Simulation summary

IrPtSrO6 [P312] was studied in r²SCAN, where its Ir spin moment magnitude (with SOC) equals 0.91 Bohr magnetons and its O spin moment magnitude (with SOC) equals 0.18 Bohr magnetons. Within r²SCAN, Ir2RhFe [I4/mmm] is found to have a Fe spin moment magnitude (with SOC) of 3.19 Bohr magnetons and a total spin magnetic moment with spin-orbit coupling of 3.46 μB per formula unit. fluorite PuO2 was studied in r²SCAN+U, where its Pu spin moment magnitude (with SOC) equals 3.48 Bohr magnetons. Zn5Co2Hf4 [P2/m] was studied in r²SCAN, where its Co spin moment magnitude (with SOC) equals 0.64 Bohr magnetons. WNb3S8 [R3m] was studied in r²SCAN+rVV10, where its Nb spin moment magnitude (with SOC) equals 0.45 Bohr magnetons and its total spin magnetic moment with spin-orbit coupling equals 2.57 μB per formula unit. Ga3Pt4CoY2 [P-4m2] was studied in r²SCAN, where its Co spin moment magnitude (with SOC) equals 2.00 Bohr magnetons. PtNi2Ti3 [P2/m] was studied in r²SCAN, where its Ti spin moment magnitude (with SOC) equals 0.35 Bohr magnetons, its Ni spin moment magnitude (with SOC) equals 0.24 Bohr magnetons and its total spin magnetic moment with spin-orbit coupling equals 1.76 μB per formula unit. Within r²SCAN+rVV10, U3Sb4 [I-43d] is found to have a U spin moment magnitude (with SOC) of 2.20 Bohr magnetons and a total spin magnetic moment with spin-orbit coupling of 2.23 μB per formula unit.